First-principles data

Iron incorporated on the tantalum sublattice (site 2 of 2) in Se3 Ta1 (space group P2_1/m, No. 11) (1/8 substitution) was studied in r²SCAN+rVV10, where its substitution energy E_sub equals 3.20 eV.

Cadmium incorporated on the mercury sublattice in Hg1 Mg2 Se3 (space group Cc, No. 9) (1/6 substitution) was studied in optB86b-vdW, where its calculated widest DOS gap near the Fermi level EF equals 1.307 eV and its calculated energy separation between the highest filled and lowest empty states equals 1.307 eV.

Within vdW-DF3-opt1, the (10-10) surface of AuNiBi2 (space group P-3m1) (7.5 Å film) is found to have a density of states within about 0.2 eV of the Fermi energy of 0.616 states/eV per atom.

Within optB88-vdW, tin incorporated on the platinum sublattice in L11 PtCu (space group R-3m, No. 166) (25% Sn substitution) is found to have a density of states within about 0.4 eV of the Fermi energy of 0.348 states/eV per atom.

Al2 Ga1 In2 P3 S3 (space group Pmm2, No. 25) was studied in DFT (PBEsol) (remark: doubtful), where its static dielectric constant ε0 equals 13.8.

Within DFT (r2SCAN), iron incorporated on the ruthenium sublattice (8-fold site) in Co1 Ru3 V4 (space group P4/mmm, No. 123) (1/12 substitution) is found to have a lattice constant a of 2.975 angstrom, a unit-cell parameter c of 11.73 angstrom, a ⟨d⟩ from the doped site to its 8 NNs of 2.543 angstrom and a change in average atomic volume of -0.853 %.

Zn2GeSe4 (space group I-42d) was studied in DFT (PBEsol), where its harmonic mean of the directional hole effective masses equals 0.973 m0.

Gallium incorporated on the zinc sublattice in C1 La1 Zn1 (space group C2/m, No. 12) (1/8 substitution) was studied in DFT (PBEsol), where its density of states within about 0.4 eV of the Fermi energy equals 0.643 states/eV per atom.

Within DFT (LDA), a neutral gallium interstitial in Al5 As8 Ga3 (space group Cm, No. 8) (relative to the pure elements, supercell of 64 atoms) (remark: doubtful: it includes the strain energy of another functional's geometry) is found to have an energy of formation of 2.22 eV.

The (100) surface of BaAgGaGe2 (space group I-4m2) (4.6 Å film) was studied in DFT (r2SCAN), where its WF equals 3.25 eV.

The (110) surface of HfCrRuAl (space group F-43m) (15.4 Å film) was studied in DFT (PBEsol), where its WF equals 4.41 eV.

Within hybrid DFT (HSE06), the Au1 Cu2 (110) surface (space group I4/mmm, No. 139) (4.3 Å thick) is found to have a calculated band-gap energy of 0.00 eV.

A film with its surfaces parallel to the (001) planes of La5 Mg6 Sr1 (parent-cubic {110} orientation, thickness of about 8 Å, with replacement of the outermost lanthanum by lutetium) was studied in DFT (PBEsol), where its WF equals 3.45 eV.

the Ba2 Hf1 S2 Se2 (100) surface (space group I4/mmm, No. 139) (4.9 Å thick) was studied in hybrid DFT (HSE06), where its calculated band-gap energy equals 2.65 eV.

the Al1 B1 N2 (010) surface (space group Pc, No. 7) (16.9 Å thick) was studied in DFT (LDA), where its ionization potential (IP) equals 5.30 eV.

The (110) surface of Ti2MoAu (space group Fm-3m) (4.5 Å film) was studied in r²SCAN+SOC, where its calculated band-gap energy equals 0.00 eV.

Within hybrid DFT (HSE06), a film with its surfaces parallel to the (001) planes of In1 Pt3 Rh1 (film thickness ca. 8 Å, Miller indices {110} referred to the underlying tetragonal lattice) is found to have a calculated band-gap energy of 0.00 eV.

Within DFT (PBEsol), Mo1 Ru12 V3 (space group Imm2, No. 44) is found to have a bulk elastic modulus of 307 GPa.

the Al1 Cd1 Cu1 Te3 (010) surface (space group Cm, No. 8) (4.3 Å thick) was studied in PET-OMat-S (machine-learned potential), where its surface energy per unit area equals 0.23 J/m2.

the Fe1 Mo1 Ni1 Rh1 (100) surface (space group I-4m2, No. 119) (9.1 Å thick) was studied in DFT (PBEsol), where its net magnetic moment μ equals 0.55 μB per atom.

Na2Li2SrP2 (space group R-3m) was studied in DFT (PBEsol), where its calculated Eg^dir equals 1.190 eV.

Within HSE12s, Hg substituting for Zn in CaScZn4 (space group F-43m) (1 in 16) is found to have a density of states within about 0.4 eV of the Fermi energy of 0.439 states/eV per atom.

La1 P1 Pd1 (space group P6_3/mmc, No. 194) was studied in rev-vdW-DF2 (remark: doubtful), where its density of states within about 0.4 eV of the Fermi energy equals 0.384 states/eV per atom.

MgYSn2 (space group P4/mmm) was studied in DFT (r2SCAN), where its density of states within about 0.4 eV of the Fermi energy equals 0.463 states/eV per atom.

A neutral palladium antisite on the hafnium site (next to 6 Hf, 4 Pd and 5 Si) in Hf3 Ni1 Pd1 Si3 (space group Amm2, No. 38) (48-site supercell) was studied in hybrid DFT (HSE06), where its density of states within about 0.4 eV of the Fermi energy equals 0.317 states/eV per atom.

Within hybrid DFT (HSE06), a neutral zirconium interstitial in Se4 V1 Zr1 (space group P2_1, No. 4) (24-site supercell) is found to have a density of states within about 0.4 eV of the Fermi energy of 0.083 states/eV per atom, a spin polarization near EF of 18.99 %, a cell spin magnetic moment of 5.998 μ_B and a maximum site-projected spin moment of 1.922 μ_B.

Molybdenum incorporated on the hafnium sublattice in Ag2 Hf1 Ti1 (space group P4mm, No. 99) (1/8 substitution) was studied in PET-MAD-S 1.6 (machine-learned potential), where its substitution energy E_sub equals 1.09 eV.

Within DFT (LDA), the Cu1 K2 Se4 V1 (100) surface (space group Fddd, No. 70) (5.5 Å thick) is found to have a net magnetic moment μ of 0.12 μB per atom.

CuGa3P2Se2 (space group P-4m2) was studied in PET-OMAD-S (machine-learned potential), where its C44 equals 48.09 GPa and its νH equals 0.289.

Ta substituting for Sc in Heusler ScPd2Sn (space group Fm-3m) (1 in 8) was studied in DFT (r2SCAN), where its lattice constant a equals 6.539 angstrom, its ⟨d⟩ from the doped site to its 8 NNs equals 2.714 angstrom and its change in average atomic volume equals -0.029 %.

the Ba5 Se4 Te1 (100) surface (space group Immm, No. 71) (4.7 Å thick) was studied in r²SCAN+D3(BJ)-ATM, where its calculated Eg^dir equals 2.868 eV.

Within vdW-DF-cx, Al7 Ga1 Sr2 (space group P-4m2, No. 115) is found to have a density of states within about 0.4 eV of the Fermi energy of 0.267 states/eV per atom.